First-principles data

| Crystal | Symmetry | Case | Functional | CBM depth below vacuum [eV] |
|---|---|---|---|---|
| RbGdS2 (0001) surface | R-3m | top layer a half layer of Rb, then S, from the bulk band edges | r²SCAN+rVV10 | -0.71 |
| Cs3In2Br9 (10-11) surface | P6_3/mmc | top layer Br (out of CsBr), then Cs (out of CsBr) and Cs2Br6, from the bulk band edges | r²SCAN+rVV10 | 3.73 |
| Cd2ZnSe2S (100) surface | Cmc2_1 | top layer CdSe, then ZnS, from the bulk band edges | HSE | 4.33 |
| CsBiNb2O7 | Pmc21 | (100) surface, ending in half a plane of Cs over O, from the bulk band edges | r²SCAN | 1.13 |